First-principles data

* C_O-H complex near the a-HfO2/a-In3GaZn2O8 interface, 0.5 Å into the amorphous In3GaZn2O8 from interface 1: HISS (remark: one site in one model; the glass itself may hold the carrier; the passivant doesn't stay bonded at the defect; the defect moves or rebonds away from this site; includes a wider rearrangement of the stack; the same calculation in HSE06 missed its lab check) transition level above valence band of amorphous In3GaZn2O8 (+7/+3) 2.94 eV